Relaxed structures from a DFT study of these cases:
- RuO4 adsorbed on a full inhibitor layer of methanesulfonic acid (bound by MeSO3H → CH3SO3* + ½ H2; 5.6 per nm²) on bare TiN(100)
- the reaction [CH2O3S]H* + RuO4 → [CH2O3S]ORuO2(OH)* at a full inhibitor layer of methanesulfonic acid (bound by MeSO3H → CH3SO3* + ½ H2; 5.6 per nm²) on bare TiN(100)
- the reaction RuO4 → RuO3* + O* at a full inhibitor layer of methanesulfonic acid (bound by MeSO3H → CH3SO3* + ½ H2; 5.6 per nm²) on bare TiN(100)
- RuO4 adsorbed on a full inhibitor layer of methanesulfonic acid (bound by MeSO3H → CH3SO3* + ½ H2; 5.6 per nm²), less one molecule per cell, on bare TiN(100)
- the reaction RuO4 → RuO3* + O* at a full inhibitor layer of methanesulfonic acid (bound by MeSO3H → CH3SO3* + ½ H2; 5.6 per nm²), less one molecule per cell, on bare TiN(100)

They can include metastable forms and reference structures, such as a clean host or a free molecule. Learned potentials proposed many of the starting structures, and made any amorphous part.

A slab (C10H30N80O34RuS10Ti80), relaxed in r2SCAN+rVV10 with the first 80 atoms held:
245
Lattice="13.3585 0 0 0 13.3585 0 0 0 27.5" pbc="T T F"
N 0 0 6
N 6.679 0 6
Ti 4.676 0.668 6
Ti 11.355 0.668 6
N 2.672 1.336 6
N 9.351 1.336 6
Ti 0.668 2.004 6
Ti 7.347 2.004 6
N 5.343 2.672 6
N 12.023 2.672 6
Ti 3.34 3.34 6
Ti 10.019 3.34 6
N 1.336 4.008 6
N 8.015 4.008 6
Ti 6.011 4.676 6
Ti 12.691 4.676 6
N 4.008 5.343 6
N 10.687 5.343 6
Ti 2.004 6.011 6
Ti 8.683 6.011 6
N 0 6.679 6
N 6.679 6.679 6
Ti 4.676 7.347 6
Ti 11.355 7.347 6
N 2.672 8.015 6
N 9.351 8.015 6
Ti 0.668 8.683 6
Ti 7.347 8.683 6
N 5.343 9.351 6
N 12.023 9.351 6
Ti 3.34 10.019 6
Ti 10.019 10.019 6
N 1.336 10.687 6
N 8.015 10.687 6
Ti 6.011 11.355 6
Ti 12.691 11.355 6
N 4.008 12.023 6
N 10.687 12.023 6
Ti 2.004 12.691 6
Ti 8.683 12.691 6
Ti 0 0 8.112
Ti 6.679 0 8.112
N 4.676 0.668 8.112
N 11.355 0.668 8.112
Ti 2.672 1.336 8.112
Ti 9.351 1.336 8.112
N 0.668 2.004 8.112
N 7.347 2.004 8.112
Ti 5.343 2.672 8.112
Ti 12.023 2.672 8.112
N 3.34 3.34 8.112
N 10.019 3.34 8.112
Ti 1.336 4.008 8.112
Ti 8.015 4.008 8.112
N 6.011 4.676 8.112
N 12.691 4.676 8.112
Ti 4.008 5.343 8.112
Ti 10.687 5.343 8.112
N 2.004 6.011 8.112
N 8.683 6.011 8.112
Ti 0 6.679 8.112
Ti 6.679 6.679 8.112
N 4.676 7.347 8.112
N 11.355 7.347 8.112
Ti 2.672 8.015 8.112
Ti 9.351 8.015 8.112
N 0.668 8.683 8.112
N 7.347 8.683 8.112
Ti 5.343 9.351 8.112
Ti 12.023 9.351 8.112
N 3.34 10.019 8.112
N 10.019 10.019 8.112
Ti 1.336 10.687 8.112
Ti 8.015 10.687 8.112
N 6.011 11.355 8.112
N 12.691 11.355 8.112
Ti 4.008 12.023 8.112
Ti 10.687 12.023 8.112
N 2.004 12.691 8.112
N 8.683 12.691 8.112
Ti 4.677 0.665 10.223
Ti 11.353 0.671 10.227
Ti 0.669 2.001 10.224
Ti 7.346 2.007 10.226
Ti 3.338 3.343 10.226
Ti 10.021 3.337 10.224
Ti 6.013 4.673 10.223
Ti 12.689 4.679 10.226
Ti 2.005 6.009 10.223
Ti 8.681 6.015 10.226
Ti 4.674 7.35 10.226
Ti 11.356 7.345 10.224
Ti 0.666 8.686 10.227
Ti 7.348 8.68 10.223
Ti 3.341 10.016 10.224
Ti 10.017 10.022 10.227
Ti 6.01 11.357 10.226
Ti 12.692 11.352 10.224
Ti 2.002 12.693 10.226
Ti 8.684 12.688 10.224
N 6.681 0.001 10.257
N 13.356 -0.001 10.257
N 2.674 1.337 10.257
N 9.349 1.335 10.257
N 5.341 2.671 10.257
N 12.025 2.673 10.258
N 1.334 4.007 10.258
N 8.017 4.009 10.257
N 4.009 5.345 10.258
N 10.685 5.343 10.258
N 0.002 6.681 10.258
N 6.677 6.678 10.258
N 2.67 8.014 10.258
N 9.353 8.016 10.258
N 5.345 9.352 10.258
N 12.02 9.35 10.258
N 1.337 10.688 10.258
N 8.013 10.686 10.258
N 4.005 12.022 10.258
N 10.689 12.024 10.258
N 4.684 0.65 12.286
N 11.346 0.688 12.294
N 0.677 1.987 12.287
N 7.338 2.023 12.293
N 10.028 3.322 12.287
N 3.33 3.359 12.292
N 6.021 4.657 12.284
N 12.682 4.695 12.293
N 2.013 5.994 12.286
N 8.673 6.03 12.293
N 11.363 7.33 12.288
N 4.666 7.366 12.293
N 0.658 8.703 12.293
N 7.355 8.665 12.286
N 3.348 10.002 12.286
N 10.008 10.038 12.293
N 12.699 11.338 12.288
N 6.002 11.374 12.293
N 1.994 12.71 12.292
N 8.692 12.673 12.287
Ti 6.682 0.001 12.37
Ti 13.356 0 12.371
Ti 2.673 1.337 12.372
Ti 9.35 1.335 12.37
Ti 5.342 2.67 12.372
Ti 12.026 2.673 12.373
Ti 1.335 4.007 12.372
Ti 8.018 4.008 12.372
Ti 4.009 5.344 12.376
Ti 10.685 5.343 12.372
Ti 0.002 6.681 12.375
Ti 6.678 6.678 12.376
Ti 2.67 8.014 12.376
Ti 9.351 8.016 12.372
Ti 12.019 9.35 12.373
Ti 5.344 9.352 12.375
Ti 1.337 10.688 12.374
Ti 8.012 10.686 12.375
Ti 4.006 12.022 12.374
Ti 10.689 12.024 12.371
O 6.931 0.117 14.382
O 9.112 1.202 14.385
O 2.923 1.447 14.381
O 5.103 2.535 14.381
O 12.279 2.787 14.386
O 1.097 3.881 14.384
O 8.27 4.118 14.382
O 10.448 5.209 14.382
O 4.263 5.447 14.378
O 6.442 6.537 14.379
O 0.253 6.79 14.382
O 2.429 7.886 14.382
O 9.594 8.129 14.385
O 11.772 9.219 14.384
O 5.591 9.465 14.381
O 7.772 10.548 14.382
O 1.586 10.804 14.381
O 3.765 11.892 14.381
O 10.938 12.139 14.385
O 13.117 13.229 14.385
S 7.958 0.785 15.24
S 3.947 2.123 15.238
S 13.303 3.465 15.241
S 9.293 4.795 15.238
S 5.29 6.117 15.24
S 1.271 7.478 15.24
S 10.618 8.803 15.241
S 6.611 10.145 15.24
S 2.612 11.476 15.241
S 11.966 12.809 15.241
H 4.966 0.076 15.801
H 0.972 1.423 15.808
H 10.322 2.753 15.799
H 6.315 4.076 15.796
H 2.32 5.457 15.845
H 11.641 6.758 15.805
H 7.603 8.095 15.842
H 3.634 9.431 15.817
H 12.989 10.76 15.794
H 8.977 12.093 15.796
O 11.429 0.524 16.026
O 7.423 1.859 16.024
O 3.407 3.2 16.012
O 12.762 4.541 16.018
O 8.755 5.872 16.014
O 4.748 7.198 16.009
O 0.72 8.565 15.994
O 10.081 9.881 16.019
O 6.072 11.237 15.996
O 2.071 12.557 16.012
C 5.893 4.912 16.348
C 12.57 11.597 16.348
C 8.56 12.932 16.348
C 4.551 0.917 16.351
C 0.549 2.261 16.356
C 9.897 3.588 16.35
C 1.876 6.297 16.374
C 11.223 7.598 16.355
C 7.195 8.952 16.372
C 3.211 10.274 16.358
H 9.323 0.064 16.947
H 5.315 1.41 16.946
H 9.044 3.271 16.945
H 5.039 4.606 16.949
H 11.719 11.282 16.945
H 13.332 12.087 16.948
H 7.708 12.62 16.947
H 3.701 0.607 16.954
H 13.055 1.946 16.952
H 1.307 2.758 16.957
H 10.654 4.084 16.954
H 6.644 5.414 16.954
H 1.023 5.979 16.969
H 2.616 6.812 16.982
H 10.371 7.287 16.956
H 11.985 8.092 16.952
H 6.34 8.665 16.98
H 7.961 9.444 16.968
H 2.362 9.961 16.96
H 3.968 10.765 16.964
O 4.04 8.518 18.655
O 3.904 5.744 18.811
O 6.378 7.018 18.82
Ru 4.755 7.126 19.325
O 4.699 7.225 21.015

A slab (C10H30N80O34RuS10Ti80), relaxed in r2SCAN+rVV10 with the first 80 atoms held:
245
Lattice="13.3585 0 0 0 13.3585 0 0 0 27.5" pbc="T T F"
N 0 0 6
N 6.679 0 6
Ti 4.676 0.668 6
Ti 11.355 0.668 6
N 2.672 1.336 6
N 9.351 1.336 6
Ti 0.668 2.004 6
Ti 7.347 2.004 6
N 5.343 2.672 6
N 12.023 2.672 6
Ti 3.34 3.34 6
Ti 10.019 3.34 6
N 1.336 4.008 6
N 8.015 4.008 6
Ti 6.011 4.676 6
Ti 12.691 4.676 6
N 4.008 5.343 6
N 10.687 5.343 6
Ti 2.004 6.011 6
Ti 8.683 6.011 6
N 0 6.679 6
N 6.679 6.679 6
Ti 4.676 7.347 6
Ti 11.355 7.347 6
N 2.672 8.015 6
N 9.351 8.015 6
Ti 0.668 8.683 6
Ti 7.347 8.683 6
N 5.343 9.351 6
N 12.023 9.351 6
Ti 3.34 10.019 6
Ti 10.019 10.019 6
N 1.336 10.687 6
N 8.015 10.687 6
Ti 6.011 11.355 6
Ti 12.691 11.355 6
N 4.008 12.023 6
N 10.687 12.023 6
Ti 2.004 12.691 6
Ti 8.683 12.691 6
Ti 0 0 8.112
Ti 6.679 0 8.112
N 4.676 0.668 8.112
N 11.355 0.668 8.112
Ti 2.672 1.336 8.112
Ti 9.351 1.336 8.112
N 0.668 2.004 8.112
N 7.347 2.004 8.112
Ti 5.343 2.672 8.112
Ti 12.023 2.672 8.112
N 3.34 3.34 8.112
N 10.019 3.34 8.112
Ti 1.336 4.008 8.112
Ti 8.015 4.008 8.112
N 6.011 4.676 8.112
N 12.691 4.676 8.112
Ti 4.008 5.343 8.112
Ti 10.687 5.343 8.112
N 2.004 6.011 8.112
N 8.683 6.011 8.112
Ti 0 6.679 8.112
Ti 6.679 6.679 8.112
N 4.676 7.347 8.112
N 11.355 7.347 8.112
Ti 2.672 8.015 8.112
Ti 9.351 8.015 8.112
N 0.668 8.683 8.112
N 7.347 8.683 8.112
Ti 5.343 9.351 8.112
Ti 12.023 9.351 8.112
N 3.34 10.019 8.112
N 10.019 10.019 8.112
Ti 1.336 10.687 8.112
Ti 8.015 10.687 8.112
N 6.011 11.355 8.112
N 12.691 11.355 8.112
Ti 4.008 12.023 8.112
Ti 10.687 12.023 8.112
N 2.004 12.691 8.112
N 8.683 12.691 8.112
Ti 4.677 0.664 10.223
Ti 11.353 0.671 10.226
Ti 0.669 2.001 10.223
Ti 7.346 2.007 10.226
Ti 3.338 3.343 10.225
Ti 10.021 3.336 10.223
Ti 6.013 4.673 10.222
Ti 12.689 4.679 10.226
Ti 2.006 6.009 10.223
Ti 8.681 6.015 10.226
Ti 11.357 7.344 10.223
Ti 4.674 7.351 10.226
Ti 0.666 8.686 10.226
Ti 7.348 8.68 10.223
Ti 3.341 10.016 10.223
Ti 10.017 10.022 10.226
Ti 6.01 11.358 10.226
Ti 12.692 11.351 10.224
Ti 2.002 12.694 10.226
Ti 8.685 12.687 10.223
N 6.681 0.001 10.257
N 13.357 -0.001 10.257
N 2.673 1.337 10.257
N 9.349 1.335 10.257
N 5.342 2.671 10.257
N 12.025 2.673 10.258
N 1.334 4.007 10.257
N 8.017 4.009 10.257
N 4.009 5.345 10.258
N 10.685 5.343 10.257
N 0.002 6.681 10.258
N 6.677 6.678 10.258
N 2.67 8.014 10.258
N 9.353 8.016 10.257
N 5.345 9.352 10.258
N 12.021 9.35 10.258
N 1.337 10.688 10.258
N 8.013 10.686 10.258
N 4.006 12.022 10.258
N 10.689 12.024 10.257
N 4.685 0.65 12.285
N 11.346 0.688 12.293
N 0.677 1.986 12.287
N 7.338 2.023 12.292
N 10.028 3.321 12.285
N 3.33 3.359 12.292
N 6.021 4.656 12.283
N 12.681 4.695 12.292
N 2.013 5.994 12.286
N 8.674 6.03 12.292
N 11.363 7.329 12.287
N 4.666 7.366 12.292
N 0.658 8.703 12.293
N 7.355 8.665 12.285
N 3.348 10.001 12.286
N 10.009 10.038 12.292
N 12.699 11.337 12.287
N 6.002 11.374 12.292
N 1.994 12.71 12.291
N 8.692 12.673 12.287
Ti 6.681 0.001 12.37
Ti 13.357 0 12.37
Ti 2.673 1.336 12.371
Ti 9.35 1.335 12.37
Ti 5.342 2.671 12.37
Ti 12.025 2.673 12.372
Ti 1.335 4.007 12.371
Ti 8.017 4.008 12.37
Ti 4.009 5.344 12.375
Ti 10.686 5.343 12.371
Ti 0.002 6.68 12.375
Ti 6.678 6.678 12.375
Ti 2.67 8.015 12.375
Ti 9.351 8.016 12.371
Ti 5.344 9.351 12.374
Ti 12.02 9.35 12.372
Ti 1.337 10.688 12.374
Ti 8.013 10.686 12.374
Ti 4.006 12.022 12.373
Ti 10.688 12.024 12.37
O 6.931 0.118 14.382
O 9.112 1.203 14.385
O 2.923 1.446 14.38
O 5.103 2.534 14.38
O 12.276 2.787 14.386
O 1.095 3.881 14.384
O 8.27 4.118 14.381
O 10.449 5.208 14.381
O 4.263 5.449 14.377
O 6.442 6.537 14.377
O 0.254 6.791 14.382
O 2.429 7.886 14.382
O 9.595 8.131 14.384
O 11.773 9.219 14.384
O 5.591 9.466 14.381
O 7.772 10.549 14.381
O 1.587 10.803 14.381
O 3.765 11.892 14.381
O 10.938 12.139 14.385
O 13.117 13.229 14.384
S 7.958 0.785 15.239
S 3.946 2.124 15.237
S 13.301 3.464 15.241
S 9.292 4.798 15.237
S 5.291 6.116 15.239
S 1.273 7.476 15.24
S 10.619 8.803 15.24
S 6.612 10.146 15.239
S 2.613 11.475 15.241
S 11.966 12.808 15.241
H 4.97 0.081 15.808
H 0.971 1.422 15.806
H 10.311 2.753 15.81
H 6.31 4.071 15.788
H 2.315 5.449 15.835
H 11.641 6.758 15.804
H 7.604 8.096 15.839
H 3.636 9.43 15.816
H 12.988 10.759 15.792
H 8.976 12.093 15.794
O 11.43 0.523 16.027
O 7.423 1.859 16.023
O 3.405 3.203 16.007
O 12.761 4.54 16.018
O 8.753 5.878 16.007
O 4.752 7.196 16.01
O 0.724 8.56 15.999
O 10.083 9.881 16.018
O 6.073 11.237 15.995
O 2.072 12.556 16.013
C 5.894 4.908 16.343
C 12.571 11.596 16.346
C 8.56 12.932 16.347
C 4.549 0.922 16.354
C 0.549 2.26 16.355
C 9.892 3.595 16.356
C 1.879 6.29 16.369
C 11.223 7.597 16.354
C 7.196 8.952 16.371
C 3.214 10.273 16.357
H 9.324 0.063 16.946
H 5.042 4.605 16.948
H 6.651 5.406 16.946
H 11.986 8.091 16.95
H 11.721 11.281 16.946
H 13.335 12.086 16.945
H 7.709 12.619 16.947
H 3.697 0.61 16.954
H 5.308 1.42 16.952
H 13.055 1.944 16.952
H 1.306 2.757 16.955
H 9.038 3.288 16.955
H 10.652 4.091 16.954
H 1.028 5.974 16.968
H 2.627 6.797 16.974
H 10.371 7.288 16.955
H 6.339 8.665 16.976
H 7.96 9.443 16.968
H 2.366 9.96 16.961
H 3.972 10.763 16.962
O 4.157 8.566 18.653
O 3.926 5.796 18.823
O 6.441 6.987 18.808
Ru 4.827 7.152 19.324
O 4.786 7.259 21.013

A slab (C10H30N80O34RuS10Ti80), relaxed in r2SCAN+rVV10 with the first 80 atoms held:
245
Lattice="13.3585 0 0 0 13.3585 0 0 0 27.5" pbc="T T F"
N 0 0 6
N 6.679 0 6
Ti 4.676 0.668 6
Ti 11.355 0.668 6
N 2.672 1.336 6
N 9.351 1.336 6
Ti 0.668 2.004 6
Ti 7.347 2.004 6
N 5.343 2.672 6
N 12.023 2.672 6
Ti 3.34 3.34 6
Ti 10.019 3.34 6
N 1.336 4.008 6
N 8.015 4.008 6
Ti 6.011 4.676 6
Ti 12.691 4.676 6
N 4.008 5.343 6
N 10.687 5.343 6
Ti 2.004 6.011 6
Ti 8.683 6.011 6
N 0 6.679 6
N 6.679 6.679 6
Ti 4.676 7.347 6
Ti 11.355 7.347 6
N 2.672 8.015 6
N 9.351 8.015 6
Ti 0.668 8.683 6
Ti 7.347 8.683 6
N 5.343 9.351 6
N 12.023 9.351 6
Ti 3.34 10.019 6
Ti 10.019 10.019 6
N 1.336 10.687 6
N 8.015 10.687 6
Ti 6.011 11.355 6
Ti 12.691 11.355 6
N 4.008 12.023 6
N 10.687 12.023 6
Ti 2.004 12.691 6
Ti 8.683 12.691 6
Ti 0 0 8.112
Ti 6.679 0 8.112
N 4.676 0.668 8.112
N 11.355 0.668 8.112
Ti 2.672 1.336 8.112
Ti 9.351 1.336 8.112
N 0.668 2.004 8.112
N 7.347 2.004 8.112
Ti 5.343 2.672 8.112
Ti 12.023 2.672 8.112
N 3.34 3.34 8.112
N 10.019 3.34 8.112
Ti 1.336 4.008 8.112
Ti 8.015 4.008 8.112
N 6.011 4.676 8.112
N 12.691 4.676 8.112
Ti 4.008 5.343 8.112
Ti 10.687 5.343 8.112
N 2.004 6.011 8.112
N 8.683 6.011 8.112
Ti 0 6.679 8.112
Ti 6.679 6.679 8.112
N 4.676 7.347 8.112
N 11.355 7.347 8.112
Ti 2.672 8.015 8.112
Ti 9.351 8.015 8.112
N 0.668 8.683 8.112
N 7.347 8.683 8.112
Ti 5.343 9.351 8.112
Ti 12.023 9.351 8.112
N 3.34 10.019 8.112
N 10.019 10.019 8.112
Ti 1.336 10.687 8.112
Ti 8.015 10.687 8.112
N 6.011 11.355 8.112
N 12.691 11.355 8.112
Ti 4.008 12.023 8.112
Ti 10.687 12.023 8.112
N 2.004 12.691 8.112
N 8.683 12.691 8.112
Ti 4.677 0.665 10.224
Ti 11.352 0.67 10.226
Ti 0.67 2 10.222
Ti 7.345 2.007 10.227
Ti 3.339 3.343 10.227
Ti 10.019 3.337 10.223
Ti 6.012 4.672 10.226
Ti 12.689 4.678 10.225
Ti 2.006 6.007 10.224
Ti 8.682 6.015 10.227
Ti 11.355 7.345 10.223
Ti 4.675 7.351 10.228
Ti 0.667 8.687 10.227
Ti 7.35 8.681 10.225
Ti 3.342 10.017 10.224
Ti 10.018 10.022 10.228
Ti 6.01 11.357 10.227
Ti 12.692 11.352 10.224
Ti 2.002 12.693 10.226
Ti 8.684 12.687 10.225
N 6.681 0.001 10.258
N 2.674 1.337 10.257
N 9.349 1.335 10.258
N 5.341 2.671 10.258
N 12.024 2.672 10.255
N 1.334 4.006 10.257
N 8.016 4.009 10.258
N 4.01 5.345 10.259
N 10.685 5.343 10.257
N 0.002 6.68 10.256
N 6.678 6.679 10.256
N 2.67 8.014 10.255
N 9.353 8.016 10.259
N 5.346 9.352 10.258
N 12.021 9.35 10.258
N 1.338 10.688 10.258
N 8.014 10.686 10.258
N 4.006 12.022 10.257
N 10.688 12.023 10.258
N 13.356 13.357 10.258
N 4.684 0.651 12.287
N 11.344 0.685 12.291
N 0.676 1.984 12.282
N 7.338 2.023 12.294
N 10.027 3.322 12.286
N 3.33 3.36 12.293
N 6.019 4.659 12.293
N 12.681 4.693 12.293
N 2.011 5.992 12.287
N 8.675 6.031 12.293
N 11.364 7.33 12.285
N 4.668 7.366 12.295
N 0.661 8.703 12.294
N 7.357 8.666 12.289
N 3.349 10.001 12.288
N 10.01 10.037 12.295
N 12.7 11.337 12.287
N 6.001 11.374 12.294
N 1.994 12.71 12.291
N 8.692 12.673 12.288
Ti 6.681 0.002 12.37
Ti 13.356 -0.001 12.372
Ti 2.673 1.337 12.37
Ti 9.349 1.335 12.37
Ti 5.341 2.672 12.371
Ti 12.022 2.671 12.364
Ti 1.333 4.006 12.367
Ti 8.017 4.009 12.371
Ti 4.01 5.346 12.37
Ti 10.686 5.342 12.37
Ti 0 6.679 12.361
Ti 6.678 6.68 12.362
Ti 2.672 8.013 12.36
Ti 9.355 8.016 12.376
Ti 5.345 9.352 12.372
Ti 12.023 9.35 12.373
Ti 1.339 10.687 12.371
Ti 8.013 10.685 12.371
Ti 4.007 12.023 12.37
Ti 10.688 12.024 12.372
O 6.929 0.118 14.387
O 9.11 1.205 14.387
O 2.918 1.456 14.385
O 5.097 2.545 14.388
O 12.266 2.762 14.377
O 1.089 3.848 14.376
O 8.269 4.125 14.389
O 10.447 5.215 14.384
O 4.257 5.482 14.409
O 6.451 6.551 14.394
O 0.237 6.81 14.382
O 2.445 7.854 14.386
O 9.615 8.123 14.391
O 11.792 9.215 14.387
O 5.593 9.46 14.393
O 7.77 10.556 14.386
O 1.587 10.808 14.384
O 3.764 11.902 14.382
O 10.939 12.133 14.387
O 13.115 13.227 14.386
S 7.957 0.786 15.242
S 3.941 2.129 15.241
S 13.282 3.452 15.23
S 9.297 4.797 15.242
S 5.311 6.119 15.249
S 1.274 7.467 15.231
S 10.639 8.8 15.247
S 6.617 10.142 15.243
S 2.606 11.497 15.237
S 11.966 12.802 15.245
H 4.964 0.083 15.802
H 0.962 1.427 15.838
H 10.319 2.749 15.798
H 6.315 4.058 15.786
H 11.673 6.763 15.833
H 7.639 8.099 15.821
H 3.613 9.462 15.827
H 12.996 10.756 15.801
H 8.981 12.096 15.795
H 1.809 5.247 15.884
O 11.427 0.515 16.031
O 7.422 1.859 16.029
O 3.402 3.204 16.022
O 12.748 4.549 15.977
O 8.761 5.87 16.028
O 0.765 8.542 16.029
O 10.096 9.881 16.016
O 6.076 11.221 16.017
O 2.061 12.585 15.996
O 4.799 7.194 16.064
C 5.908 4.896 16.347
C 8.562 12.932 16.349
C 4.547 0.922 16.353
C 0.522 2.268 16.369
C 9.904 3.587 16.351
C 1.898 6.21 16.384
C 11.248 7.606 16.371
C 7.232 8.948 16.365
C 3.198 10.309 16.369
C 12.575 11.592 16.352
H 2.954 6.44 16.491
H 9.324 0.064 16.949
H 5.311 1.415 16.948
H 10.668 4.08 16.948
H 5.056 4.587 16.948
H 6.678 5.377 16.945
H 8.007 9.449 16.94
H 7.71 12.616 16.947
H 3.698 0.61 16.956
H 13.022 1.952 16.957
H 1.262 2.782 16.978
H 9.054 3.274 16.952
H 10.396 7.296 16.972
H 12.005 8.107 16.973
H 6.392 8.652 16.988
H 2.349 10.009 16.977
H 3.963 10.801 16.965
H 11.727 11.274 16.953
H 13.335 12.085 16.953
O 1.154 6.219 17.552
H 3.47 7.66 17.643
O 3.128 8.046 18.464
Ru 1.473 7.355 19.048
O 0.322 8.586 19.023
O 1.812 6.353 20.354

A slab (C10H30N80O34RuS10Ti80), relaxed in r2SCAN+rVV10 with the first 80 atoms held:
245
Lattice="13.3585 0 0 0 13.3585 0 0 0 27.5" pbc="T T F"
N 0 0 6
N 6.679 0 6
Ti 4.676 0.668 6
Ti 11.355 0.668 6
N 2.672 1.336 6
N 9.351 1.336 6
Ti 0.668 2.004 6
Ti 7.347 2.004 6
N 5.343 2.672 6
N 12.023 2.672 6
Ti 3.34 3.34 6
Ti 10.019 3.34 6
N 1.336 4.008 6
N 8.015 4.008 6
Ti 6.011 4.676 6
Ti 12.691 4.676 6
N 4.008 5.343 6
N 10.687 5.343 6
Ti 2.004 6.011 6
Ti 8.683 6.011 6
N 0 6.679 6
N 6.679 6.679 6
Ti 4.676 7.347 6
Ti 11.355 7.347 6
N 2.672 8.015 6
N 9.351 8.015 6
Ti 0.668 8.683 6
Ti 7.347 8.683 6
N 5.343 9.351 6
N 12.023 9.351 6
Ti 3.34 10.019 6
Ti 10.019 10.019 6
N 1.336 10.687 6
N 8.015 10.687 6
Ti 6.011 11.355 6
Ti 12.691 11.355 6
N 4.008 12.023 6
N 10.687 12.023 6
Ti 2.004 12.691 6
Ti 8.683 12.691 6
Ti 0 0 8.112
Ti 6.679 0 8.112
N 4.676 0.668 8.112
N 11.355 0.668 8.112
Ti 2.672 1.336 8.112
Ti 9.351 1.336 8.112
N 0.668 2.004 8.112
N 7.347 2.004 8.112
Ti 5.343 2.672 8.112
Ti 12.023 2.672 8.112
N 3.34 3.34 8.112
N 10.019 3.34 8.112
Ti 1.336 4.008 8.112
Ti 8.015 4.008 8.112
N 6.011 4.676 8.112
N 12.691 4.676 8.112
Ti 4.008 5.343 8.112
Ti 10.687 5.343 8.112
N 2.004 6.011 8.112
N 8.683 6.011 8.112
Ti 0 6.679 8.112
Ti 6.679 6.679 8.112
N 4.676 7.347 8.112
N 11.355 7.347 8.112
Ti 2.672 8.015 8.112
Ti 9.351 8.015 8.112
N 0.668 8.683 8.112
N 7.347 8.683 8.112
Ti 5.343 9.351 8.112
Ti 12.023 9.351 8.112
N 3.34 10.019 8.112
N 10.019 10.019 8.112
Ti 1.336 10.687 8.112
Ti 8.015 10.687 8.112
N 6.011 11.355 8.112
N 12.691 11.355 8.112
Ti 4.008 12.023 8.112
Ti 10.687 12.023 8.112
N 2.004 12.691 8.112
N 8.683 12.691 8.112
Ti 4.677 0.665 10.223
Ti 11.352 0.67 10.225
Ti 0.67 1.999 10.221
Ti 7.345 2.007 10.226
Ti 3.338 3.343 10.226
Ti 10.019 3.336 10.222
Ti 6.013 4.672 10.225
Ti 12.688 4.678 10.224
Ti 2.006 6.007 10.223
Ti 8.682 6.015 10.226
Ti 11.356 7.345 10.222
Ti 4.675 7.351 10.227
Ti 0.667 8.688 10.226
Ti 7.35 8.68 10.224
Ti 3.342 10.016 10.223
Ti 10.017 10.022 10.226
Ti 6.01 11.358 10.226
Ti 12.692 11.351 10.223
Ti 2.002 12.694 10.225
Ti 8.684 12.687 10.223
N 6.681 0.001 10.257
N 13.357 -0.001 10.257
N 2.674 1.337 10.257
N 9.349 1.335 10.257
N 5.342 2.671 10.258
N 12.024 2.672 10.255
N 1.334 4.006 10.256
N 8.016 4.009 10.258
N 4.01 5.345 10.259
N 10.685 5.343 10.256
N 0.002 6.68 10.255
N 6.678 6.679 10.256
N 2.67 8.014 10.255
N 9.353 8.016 10.259
N 5.345 9.352 10.258
N 12.021 9.35 10.257
N 1.338 10.688 10.257
N 8.014 10.686 10.258
N 4.006 12.022 10.257
N 10.688 12.023 10.258
N 4.684 0.651 12.287
N 11.344 0.685 12.291
N 0.676 1.984 12.281
N 7.338 2.023 12.293
N 10.027 3.322 12.286
N 3.33 3.359 12.293
N 6.019 4.659 12.292
N 12.681 4.693 12.292
N 2.011 5.992 12.287
N 8.675 6.03 12.292
N 11.364 7.33 12.284
N 4.668 7.366 12.295
N 0.661 8.702 12.293
N 7.357 8.666 12.288
N 3.349 10.001 12.287
N 10.01 10.037 12.294
N 12.7 11.337 12.286
N 6.002 11.373 12.293
N 1.994 12.71 12.291
N 8.692 12.673 12.287
Ti 6.681 0.002 12.369
Ti 13.356 -0.001 12.371
Ti 2.673 1.337 12.369
Ti 9.348 1.334 12.369
Ti 5.341 2.672 12.37
Ti 12.022 2.671 12.363
Ti 1.333 4.006 12.367
Ti 8.018 4.009 12.37
Ti 4.011 5.346 12.368
Ti 10.685 5.342 12.369
Ti 0.001 6.679 12.36
Ti 6.678 6.679 12.36
Ti 2.671 8.013 12.36
Ti 9.356 8.016 12.375
Ti 12.022 9.35 12.372
Ti 5.345 9.352 12.371
Ti 1.339 10.687 12.37
Ti 8.013 10.685 12.37
Ti 4.006 12.022 12.369
Ti 10.689 12.023 12.371
O 6.929 0.118 14.386
O 9.11 1.205 14.386
O 2.918 1.456 14.384
O 5.098 2.545 14.387
O 12.265 2.764 14.377
O 1.09 3.848 14.376
O 8.27 4.124 14.388
O 10.448 5.215 14.383
O 4.259 5.481 14.408
O 6.454 6.549 14.392
O 0.237 6.81 14.381
O 2.443 7.856 14.386
O 9.614 8.123 14.39
O 11.792 9.215 14.386
O 5.593 9.46 14.392
O 7.77 10.556 14.385
O 1.586 10.806 14.384
O 3.764 11.901 14.381
O 10.939 12.133 14.386
O 13.115 13.227 14.385
S 7.958 0.786 15.241
S 3.942 2.128 15.24
S 13.282 3.451 15.229
S 9.298 4.796 15.24
S 5.314 6.118 15.246
S 1.274 7.466 15.231
S 10.639 8.8 15.246
S 6.617 10.142 15.242
S 2.605 11.496 15.236
S 11.966 12.802 15.243
H 4.965 0.082 15.8
H 0.957 1.422 15.832
H 10.32 2.748 15.797
H 6.32 4.058 15.784
H 11.672 6.761 15.828
H 7.638 8.099 15.822
H 3.611 9.46 15.825
H 12.995 10.756 15.799
H 8.98 12.095 15.793
H 1.801 5.245 15.881
O 11.427 0.515 16.03
O 7.423 1.858 16.028
O 3.403 3.203 16.022
O 12.751 4.547 15.98
O 8.762 5.869 16.027
O 0.765 8.539 16.032
O 10.097 9.88 16.017
O 6.076 11.221 16.016
O 2.061 12.583 15.996
O 4.803 7.193 16.062
C 9.905 3.587 16.35
C 5.911 4.895 16.344
C 8.562 12.932 16.347
C 4.547 0.921 16.351
C 0.523 2.264 16.366
C 1.903 6.207 16.38
C 11.248 7.604 16.368
C 7.232 8.95 16.364
C 3.197 10.307 16.368
C 12.575 11.593 16.351
H 2.961 6.431 16.472
H 9.325 0.063 16.947
H 5.311 1.414 16.948
H 10.669 4.08 16.946
H 5.057 4.582 16.941
H 6.677 5.375 16.947
H 8.008 9.45 16.938
H 7.71 12.616 16.945
H 3.698 0.608 16.953
H 13.025 1.952 16.958
H 1.269 2.775 16.97
H 9.055 3.274 16.951
H 10.396 7.293 16.968
H 12.006 8.103 16.97
H 6.392 8.655 16.989
H 2.349 10.008 16.977
H 3.963 10.798 16.963
H 11.726 11.274 16.952
H 13.335 12.085 16.952
O 1.175 6.222 17.557
H 3.518 7.644 17.619
O 3.188 8.026 18.447
Ru 1.536 7.345 19.053
O 0.407 8.595 19.057
O 1.883 6.327 20.345
